Simulation summary

[DFT (LDA)] TiW2Al6 in C222, at 9 GPa: near-Fermi-level density of states (DOS, window half-width ≈ 0.2 eV) = 0.786 states/eV per atom
[HSE12s] Nb3Ru4In in R-3m, -0.75% (0001) biaxial strain: near-Fermi-level density of states (DOS, window half-width ≈ 0.2 eV) = 0.607 states/eV per atom, E(ε) − E(0) = 2.319 meV atom⁻¹, average in-plane stress (σ_xx + σ_yy)/2 (tensile > 0) = -3.324 GPa